In3Ga2AlP6 (P1), Sn substituting for In (site 1 of 2), 1 in 9; SevenNet-l3i5 (machine-learned potential); substitution energy E_sub: 0.3 eV
LaMnSi2 (Cmcm, No. 63), (001) face, 10.0 Å film; r2SCAN+rVV10 (remark: doubtful); workfunction: 3.7 eV
GeSiTi2 (Pm, No. 6), neutral vacant Si site (VSi) (site 4 of 4), 32-atom cell; GGA-PBEsol; mean outward relaxation of the nearest neighbours around the defect: -0.029 Å; greatest distance moved by any host atom: 0.141 Å
Si3Ti2Zr3 (P63/mcm, No. 193), Hf-on-Zr substitution (HfZr), 1 in 12; BLYP; density of states within about 0.4 eV of the Fermi energy: 0.614 states/eV per atom
N3NbTiZr (Imm2, No. 44); GGA-PBEsol; density of states within about 0.4 eV of the Fermi energy: 0.403 states/eV per atom
Pt2Mo-type Ni2V (Immm, No. 71), (010) face, 8.8 Å film; SevenNet-l3i5 (machine-learned potential); surface energy per unit area: 2.4 J m-2
Al3AsP2 (Imm2, No. 44), (100) face, 3.9 Å film; DFT-LDA; IP: 6.1 eV
AlInSb2 (I-42d, No. 122); r²SCAN; computed largest eigenvalue gap in the neighborhood of the Fermi level: 1.081 eV; computed energy gap between occupied and unoccupied states: 1.081 eV